DFT results

formula & symmetry & system & theory & remark & result \\
\hline
SiO$_{2}$(101) (α-cristobalite, single SiOH: 4.9 nm⁻²) & - & C atom (in C7H11HfO2; bonded to H, 2 C and Hf; one of 4 alike) of the adsorbed product of the step O-Hf(MeCp)2(OMe)* + H2O → O-Hf(MeCp)(OH)(OMe)* + MeCpH (earlier: Hf(MeCp)2Me(OMe) binds at O-H and loses Me as CH4), surface coverage 0.61 nm⁻² & r²SCAN on r²SCAN+rVV10 geometries & the product may have lower forms & ground-state Bader charge of C -0.12 e; net Bader charge of the core-ionized carbon atom, core-hole charge included -1.29 e; extra electrons in the adsorbate's Bader volumes with the core hole relative to the ground state (overestimate of charge transfer) 0.09; difference between the highest and lowest initial-state C 1s shifts of like atoms 0.16 eV \\
bare (111)-oriented rhodium surface & - & C atom (bonded to 3 H, and to Rh of the surface) of intact adsorbed AlMe2Cl, surface coverage 1.01 nm⁻² & r²SCAN on r²SCAN+rVV10 geometries & partly dissociated, with a bond stretched by over 18%; at best metastable, as a reacted form is lower & ground-state Bader charge of C -0.34 e; net Bader charge of the core-ionized carbon atom, core-hole charge included -1.19 e; extra electrons in the adsorbate's Bader volumes with the core hole relative to the ground state (overestimate of charge transfer) 0.69 \\
bare (0001)-oriented cobalt surface & - & C atom (in C6H18N3Si; bonded to 3 H and N; one of 6 alike) of reacted SiH(NMe2)3 (split into C6H18N3Si (on Co) and H (on Co)), surface coverage 1.19 nm⁻² & r²SCAN on r²SCAN+rVV10 geometries & other products may be lower & ground-state Bader charge of C 0.42 e; difference between the highest and lowest initial-state C 1s shifts of like atoms 0.37 eV \\
Mo(110), with half a layer of O in threefold hollows (2×1) & - & C atom (bonded to 2 H, O and C) of intact adsorbed EtOH, coverage 0.89 per nm² & r²SCAN on r²SCAN+rVV10 geometries & - & ground-state Bader charge of C 0.36 e; net Bader charge of the core-ionized carbon atom, core-hole charge included -0.67 e; extra electrons in the adsorbate's Bader volumes with the core hole relative to the ground state (overestimate of charge transfer) 0.40 \\
bare rutile TiO2(110) & - & C atom (in C2H6N; bonded to 3 H and N; one of 2 alike) of the adsorbed product of the step SiMe3(NMe2) → SiMe3* + NMe2*, coverage 0.87 per nm² & r²SCAN on r²SCAN+rVV10 geometries & the product may have lower forms & ground-state Bader charge of C 0.35 e; net Bader charge of the core-ionized carbon atom, core-hole charge included -0.76 e; extra electrons in the adsorbate's Bader volumes with the core hole relative to the ground state (overestimate of charge transfer) 0.25 \\
β-silicon nitride & P6$_{3}$/m, #176 & nearest-neighbor P$_{Si}$–C$_{Si}$ pair, charge +1, atom: C with 3 N at 1.38 to 1.41 Å, part of the defect & r2SCAN meta-GGA & - & ground-state Bader charge of C 1.56 e \\
gaseous N,N'-dimethyl-2,4-pentanediimine (enamine) (Hnacnac) & - & C atom (bonded to 3 H and N; C-N 1.44 Å), free molecule & r²SCAN on r²SCAN+rVV10 geometries & - & ground-state Bader charge of C 0.40 e; net Bader charge of the core-ionized carbon atom, core-hole charge included -0.74 e \\
hydroxylated h-La$_{2}$O$_{3}$(0001) with 10.0 OH nm⁻² & - & C atom (in C9H17N2Zr; bonded to 3 H and N; one of 4 alike) of the adsorbed product of the step O-H* + ZrCp(NMe2)3 → O-Zr(C5H5)(NMe2)2* + HNMe2, surface coverage 0.83 nm⁻² & r²SCAN on r²SCAN+rVV10 geometries & one of several forms of this termination; the surface is metastable, as it has a lower form; the product may have lower forms & ground-state Bader charge of C 0.39 e; difference between the highest and lowest initial-state C 1s shifts of like atoms 0.40 eV \\
hydroxylated monoclinic ZrO$_{2}$($\bar{1}$11) surface (4.5 bridging OH/nm²) & - & C atom (bonded to H and 2 C; one of 5 alike) of intact adsorbed aniline, surface coverage 0.75 nm⁻² & r²SCAN on r²SCAN+rVV10 geometries & a bond of the surface opens & ground-state Bader charge of C 0.07 e; net Bader charge of the core-ionized carbon atom, core-hole charge included -1.25 e; extra electrons in the adsorbate's Bader volumes with the core hole relative to the ground state (overestimate of charge transfer) 0.14; difference between the highest and lowest initial-state C 1s shifts of like atoms 0.25 eV \\
gaseous (2,4-dimethylpentadienyl)(ethylcyclopentadienyl)ruthenium (Ru(EtCp)(dmpd)) & - & C atom (bonded to 3 C and Ru; C-C 1.43 to 1.50 Å, C-Ru 2.15 Å; one of 2 alike), free molecule & r²SCAN on r²SCAN+rVV10 geometries & - & ground-state Bader charge of C -0.09 e; net Bader charge of the core-ionized carbon atom, core-hole charge included -1.19 e \\
a-Al$_{2}$O$_{3}$ functionalized with OH at 7.2 groups/nm² & - & C atom (bonded to 3 H and O) of intact adsorbed MeOH, surface coverage 0.90 nm⁻² & r²SCAN on r²SCAN+rVV10 geometries & one small patch, and a learned potential made the glass; the surface is metastable, as it has a lower form & ground-state Bader charge of C 0.34 e; net Bader charge of the core-ionized carbon atom, core-hole charge included -0.60 e; extra electrons in the adsorbate's Bader volumes with the core hole relative to the ground state (overestimate of charge transfer) 0.12 \\
bare Si(100), with buckled dimers (p(2×2)) & - & C atom (bonded to H and C, and to Si of the surface; one of 2 alike) of intact adsorbed C2H2, coverage 0.85 per nm² & r²SCAN on r²SCAN+rVV10 geometries & - & ground-state Bader charge of C -0.75 e \\
bare (0001)-oriented ruthenium surface & - & C atom (in CH3; bonded to 3 H, and to 3 Ru of the surface) of reacted HfCp2Me2 (split into C11H13Hf (on Ru) and CH3 (on Ru)), surface coverage 0.99 nm⁻² & r²SCAN on r²SCAN+rVV10 geometries & other products may be lower & ground-state Bader charge of C -0.46 e; net Bader charge of the core-ionized carbon atom, core-hole charge included -1.20 e; extra electrons in the adsorbate's Bader volumes with the core hole relative to the ground state (overestimate of charge transfer) 0.75 \\
(111)-oriented CoSi$_{2}$ with a bare surface ending in the atomic planes Si, Co, Si & - & C atom (bonded to 3 H and C; one of 6 alike) of intact adsorbed SiH2(NHtBu)2, surface coverage 0.91 nm⁻² & r²SCAN on r²SCAN+rVV10 geometries & at best metastable, as a reacted form is lower & ground-state Bader charge of C 0.01 e; net Bader charge of the core-ionized carbon atom, core-hole charge included -1.14 e; extra electrons in the adsorbate's Bader volumes with the core hole relative to the ground state (overestimate of charge transfer) 0.32; difference between the highest and lowest initial-state C 1s shifts of like atoms 0.49 eV \\
clean RuAl(110) & - & C atom (in C3H9OSi; bonded to 3 H and Si; one of 3 alike) of reacted SiMe3(OMe) (split into C3H9OSi (on Al and Ru) and CH3 (on Al and Ru)), surface coverage 1.00 nm⁻² & r²SCAN on r²SCAN+rVV10 geometries & other products may be lower & ground-state Bader charge of C -0.78 e; difference between the highest and lowest initial-state C 1s shifts of like atoms 0.09 eV \\
clean m-HfO$_{2}$($\bar{1}$11) & - & C atom (bonded to 3 H and C; 1.8 Å above the adsorbate-free surface's top heavy atom) of intact adsorbed GaEt3, surface coverage 0.76 nm⁻² & r²SCAN on r²SCAN+rVV10 geometries & - & ground-state Bader charge of C 0.06 e; net Bader charge of the core-ionized carbon atom, core-hole charge included -1.10 e; extra electrons in the adsorbate's Bader volumes with the core hole relative to the ground state (overestimate of charge transfer) 0.11 \\